DFT results

According to HSE06, Mg$_2$N$_8$Si$_5$ (Pmn2$_1$) has a computed least direct gap of 4.97 eV.